Simulation summary

Task: estimate the RPBE on r2SCAN geometries result for Ta solute in WN (space group Pm-3m) (chemical-potential range limited by precipitation of the pure elements or by vacancies forming spontaneously, without other compounds as competing phases) (remark: not checked against measurements).
Answer: equilibrium activation energy for diffusion by the interstitial mechanism, relative to its most stable site (W-rich limit) 7.92 eV and equilibrium activation energy for diffusion by the interstitial mechanism, relative to its most stable site (N-rich limit) 8.40 eV